First-principles data

CsAcSSe [R3m]
functional: AM05
calculated band gap: 2.66 eV

Al2PSb [Pmc2_1], -1% biaxial strain in the (001) plane
functional: GLLB-SC
calculated band gap: 1.69 eV